Simulation summary

formula	case	method	remark	relative energy with respect to the wurtzite phase [meV per formula unit]
layered hexagonal phase of GaN containing calcium at 4.17% and hafnium at 4.17% of the cation sites, constrained to stay flat	σ = 0, single SQS configuration, Ga44Ca2Hf2N48	r²SCAN+rVV10	not checked against measurements	411.9
sphalerite-type Al0.67Sc0.33N with Ga occupying 33.3% of the cation sublattice	σ = 0, single SQS configuration, Sc16Al16Ga16N48	r²SCAN+rVV10	not checked against measurements	77.8
Zn-doped rocksalt Al0.67Sc0.33N with 6.25% cation substitution and charge-compensating vacancies on 2.08% of the nitrogen sites	σ = 0, single SQS configuration, Al29Sc16Zn3N47	r2SCAN meta-GGA	the same calculation in r2SCAN+rVV10 missed its lab check	143.6
layered hexagonal GaN doped with 41.7 cat% Gd, held flat	σ = 0, single SQS configuration, Ga28Gd20N48	r²SCAN+rVV10	not checked against measurements	202.6
sphalerite-structure AlN:(Zn,V) with 4.17 at.% Zn and 2.08 at.% V relative to all cations	σ = 0, single SQS configuration, Al45Zn2VN48	DFT-LDA	not checked against measurements	50.5
Be-doped rocksalt Al0.75Sc0.25N with 6.25% cation substitution and charge-compensating vacancies on 2.08% of the nitrogen sites	σ = 0, single SQS configuration, Al33Sc12Be3N47	DFT-LDA	the same calculation in r2SCAN+rVV10 missed its lab check	57.3
sphalerite-structure AlN:(Ca,Zr) with 12.5 at.% Ca and 12.5 at.% Zr relative to all cations	σ = 0, single SQS configuration, Al36Ca6Zr6N48	DFT (PBEsol)	not checked against measurements	72.7
layered hexagonal (held flat) ZnO with Sr on 16.7% of the cation sites	stress-free, one quasi-random Zn40Sr8O48 cell	r²SCAN+rVV10	not checked against measurements	128.6
NaCl-type Al0.67Sc0.33N with Y substituting 8.33% of the cations	σ = 0, single SQS configuration, Al28Sc16Y4N48	DFT (PBEsol)	the same calculation in r2SCAN+rVV10 missed its lab check	54.8
sphalerite-type Al0.83Sc0.17N with Gd occupying 16.7% of the cation sublattice	σ = 0, single SQS configuration, Al32Sc8Gd8N48	HSE06 on r²SCAN+rVV10 geometries	not checked against measurements	102.8
NaCl-type AlN with Er substituting 25% of the cations	σ = 0, single SQS configuration, Al36Er12N48	HSE06 on r²SCAN+rVV10 geometries	the same calculation in r2SCAN+rVV10 missed its lab check	350.5
sphalerite-type Al0.67Sc0.33N with In occupying 12.5% of the cation sublattice	σ = 0, single SQS configuration, Al26Sc16In6N48	DFT-LDA	not checked against measurements	90.2
layered hexagonal Al0.83Sc0.17N doped with 16.7 cat% Y, held flat	σ = 0, single SQS configuration, Al32Sc8Y8N48	DFT-LDA	not checked against measurements	106.2
Zn-doped rocksalt AlN with 18.8% cation substitution and charge-compensating vacancies on 6.25% of the nitrogen sites	σ = 0, single SQS configuration, Al39Zn9N45	DFT-LDA	the same calculation in r2SCAN+rVV10 missed its lab check	214.3
cubic (B1) Al0.67Sc0.33N with 4.17% cation-site Ti and 4.17% anion-site C substitution	σ = 0, single SQS configuration, Al30Sc16Ti2C2N46	r²SCAN+rVV10	this method missed its lab check	92.7
layered hexagonal phase of GaN containing zinc at 12.5% and zirconium at 12.5% of the cation sites, constrained to stay flat	σ = 0, single SQS configuration, Ga36Zn6Zr6N48	DFT-LDA	not checked against measurements	302.1
layered hexagonal (held flat) GaN with Zr on 12.5% of the cation sites and compensating vacancies on 4.17% of the cation sites	stress-free, one quasi-random Ga40Zr6N48 cell	HSE06 on r²SCAN+rVV10 geometries	not checked against measurements	309.3
NaCl-type GaN with Sc substituting 20.8% of the cations	σ = 0, single SQS configuration, Ga38Sc10N48	DFT-LDA	the same calculation in r2SCAN+rVV10 missed its lab check	505.0
rock salt AlN with Be on 8.33% of the cation sites and O on 8.33% of the anion sites	stress-free, one quasi-random Al44Be4N44O4 cell	DFT (PBEsol)	the same calculation in r2SCAN+rVV10 missed its lab check	217.8
nonpolar layered hexagonal AlN with its layers kept flat and 25% of its cation sites taken by Y in unbroken chains along c	variable-cell relaxation to zero stress, Al36Y12N48 supercell	HSE06 on r²SCAN+rVV10 geometries	not checked against measurements	298.3
(Li, In)-codoped ZnO in the rocksalt structure (8.33% and 8.33% of cation sites, respectively)	σ = 0, single SQS configuration, Zn40Li4In4O48	DFT-LDA	the same calculation in r2SCAN+rVV10 missed its lab check	120.4
rock salt AlN with Ca on 25% of the cation sites and Hf on 25% of the cation sites	stress-free, one quasi-random Al24Ca12Hf12N48 cell	r2SCAN meta-GGA	the same calculation in r2SCAN+rVV10 missed its lab check	115.2
layered hexagonal GaN doped with 16.7 cat% Dy, held flat	σ = 0, single SQS configuration, Ga40Dy8N48	r²SCAN+rVV10	not checked against measurements	366.3
layered hexagonal (held flat) AlN with Zn on 16.7% of the cation sites and V on 8.33% of the cation sites	stress-free, one quasi-random Al36Zn8V4N48 cell	DFT (PBEsol)	not checked against measurements; a structure has almost no gap, so the k-mesh may be too coarse	189.5
zinc blende GaN with Hf on 12.5% of the cation sites and compensating vacancies on 4.17% of the cation sites	stress-free, one quasi-random Ga40Hf6N48 cell	r²SCAN+rVV10	not checked against measurements	43.3
rocksalt-phase Al0.83Sc0.17N, O on 6.25% of anion sites, compensating cation vacancies on 2.08% of cation sites	σ = 0, single SQS configuration, Al39Sc8N45O3	DFT (PBEsol)	the same calculation in r2SCAN+rVV10 missed its lab check	104.4
sphalerite-structure GaN:(Ca,Si) with 12.5 at.% Ca and 12.5 at.% Si relative to all cations	σ = 0, single SQS configuration, Ga36Ca6Si6N48	r²SCAN+rVV10	not checked against measurements	-4.1
NaCl-type Ga0.75Sc0.25N with Gd substituting 4.17% of the cations	σ = 0, single SQS configuration, Ga34Sc12Gd2N48	r2SCAN meta-GGA	the same calculation in r2SCAN+rVV10 missed its lab check	514.8
layered hexagonal Al0.83Sc0.17N doped with 16.7 cat% Lu, held flat	σ = 0, single SQS configuration, Al32Sc8Lu8N48	DFT (PBEsol)	not checked against measurements	89.2
sphalerite-structure GaN:(Mg,Hf) with 8.33 at.% Mg and 8.33 at.% Hf relative to all cations	σ = 0, single SQS configuration, Ga40Mg4Hf4N48	r2SCAN meta-GGA	not checked against measurements	17.9
layered hexagonal (held flat) Al0.67Sc0.33N with Ca on 8.33% of the cation sites and O on 8.33% of the anion sites	stress-free, one quasi-random Al28Sc16Ca4N44O4 cell	DFT-LDA	not checked against measurements	55.1
sphalerite-type Al0.67Sc0.33N with In occupying 8.33% of the cation sublattice	σ = 0, single SQS configuration, Al28Sc16In4N48	DFT-LDA	not checked against measurements	91.7